Crystal	Space group	System	Method	Result
Co1 Cr1 O8 Sr2	P-1, #2	-	DFT (r2SCAN)	total magnetic moment per atom 0.1 μB/atom
BeZnP4	P21/c	-	hybrid DFT (HSE06)	computed min. direct gap 1.86 eV
Lu1 N3 O2 P2	P21/c, #14	ion: Cu, by: interstitial, directions: 1	a search for hops corrected in HSE06 (with a learned potential, which alone relaxed some or all structures)	lowest barrier to long-range interstitial Cu migration with the HSE06 hybrid functional 3.60 eV
As26 Ga26 Ge1 Pb1	R3m, #160	-	r2SCANh	average volume per atom 23 A^3/atom